Simulation summary

PBEsol+SOC gives the (010) surface of InAl2AsSb2 (space group Imm2) (6.5 Å film) a theoretical lowest direct band-gap energy E_dir of 0.465 eV.